Computed values

MS2 predicts that a two-dimensional structure of TiZrSe4 has a calculated energy band gap of 0.00 eV.
PW91 gives the (11-20) surface of CaSrF4 (space group R-3m) (7.9 Å film) a calculated energy band gap of 5.57 eV.
DFT-PBE gives the (11-20) surface of GaScMgO4 (space group R3m) (8.2 Å film) a calculated energy band gap of 3.02 eV.
vdW-DF-cx gives Ga2In2P3As (space group Cm) a calculated energy band gap of 0.63 eV.
DFT-r2SCAN predicts that the (110) surface of α-MoSi2 (11.3 Å film) has a calculated energy band gap of 0.00 eV.
DFT-PBEsol predicts that the (001) surface of Ni4ZrAs2 (space group P4_2/mnm) (9.3 Å film) has a calculated energy band gap of 0.00 eV.
HSE06@PBE gives NbTaYLaO8 (space group P2) a calculated energy band gap of 5.49 eV.
HSE06@PBE predicts that Zn2GaAl3O8 (space group R-3m) has a calculated energy band gap of 5.18 eV.